Calculated properties

## Si₀.₅B₀.₂₅Na₀.₂₅Ox glass
r2SCAN+rVV10 results
remark: a learned potential made the glass
density: 2.204 g/cm³
Young's modulus: 44.8 GPa
mean coordination of the cations: 4.05
mean bond length: 1.831 Å
formation energy: -2.73 eV/atom

## amorphous Hf61Si24Zr15 oxynitride with 23% N
r2SCAN results
remark: a learned potential made the glass
static dielectric constant: 17.2

## La₀.₆₃Hf₀.₃₇Ox glass
r2SCAN+rVV10 results
remark: a learned potential made the glass
density: 7.281 g/cm³
Young's modulus: 94.0 GPa
mean coordination of the cations: 6.50
mean bond length: 2.346 Å
formation energy: -3.74 eV/atom

## Ge–Si–S glass (9 at.% Ge, 9 at.% Si and 82 at.% S)
HSE06 results
remark: a learned potential made the glass
calculated gap without tail states: 3.41 eV

## amorphous As33Ge27Te40
r2SCAN+rVV10 results
remark: a learned potential made the glass
density: 5.246 g/cm³
Young's modulus: 23.9 GPa
mean coordination: 2.88
mean bond length: 2.587 Å
formation energy: 0.0803 eV/atom

## zinc indium tin oxide glass (Zn₀.₄₇In₀.₄Sn₀.₁₃O₁.₃₃)
r2SCAN results
remark: a learned potential made the glass
static dielectric constant: 15.2

## Ge–Sb–Te glass (27 at.% Ge, 18 at.% Sb and 55 at.% Te)
r2SCAN with HSE06's shift results
remark: a learned potential made the glass; this method failed a lab check: Tauc gap, between like materials
calculated Tauc gap: 0.418 eV

## Si₀.₆₁Al₀.₁₅Ti₀.₁₅B₀.₀₉Ox glass
r2SCAN with HSE06's shift results
remark: a learned potential made the glass
calculated Tauc gap: 4.49 eV
refractive index at 633 nm: 1.604

## Si–Sb–Te–Se glass (8 at.% Si, 9 at.% Sb, 63.1 at.% Te and 19.9 at.% Se)
HSE06 results
remark: a learned potential made the glass
calculated gap without tail states: 1.40 eV

## Ge–As–Se–S glass (36 at.% Ge, 15 at.% As, 44 at.% Se and 5 at.% S)
r2SCAN results
remark: a learned potential made the glass
static dielectric constant: 14.0

## Si–Se–S glass (36 at.% Si, 50 at.% Se and 14 at.% S)
r2SCAN with HSE06's shift results
remark: a learned potential made the glass; this method failed a lab check: Tauc gap, between like materials
calculated Tauc gap: 2.67 eV

## amorphous Hf57Si34Al9 oxide
r2SCAN results
remark: a learned potential made the glass
static dielectric constant: 11.2

## Al-Zr-Si-O-N glass (cation ratio Al:Zr:Si = 64:24:12, N/(N+O) = 0.39)
r2SCAN results
remark: a learned potential made the glass
static dielectric constant: 13.4

## amorphous N48Si47C5 at 2.878 g/cm³
r2SCAN with HSE06's shift results
remark: a learned potential made the glass; this method failed a lab check: refractive index
refractive index at 633 nm: 2.305

## Ta₀.₅₂Ti₀.₄₈Ox glass
r2SCAN+rVV10 results
remark: a learned potential made the glass
density: 6.149 g/cm³
Young's modulus: 102 GPa
mean coordination of the cations: 5.68
mean bond length: 1.945 Å
formation energy: -3.13 eV/atom

## Mo–W–Si glass (73 at.% Mo, 12 at.% W and 15 at.% Si)
r2SCAN results
remark: a learned potential made the glass
density: 10.27 g/cm³
mean coordination: 12.7
mean bond length: 2.835 Å
formation energy: 0.145 eV/atom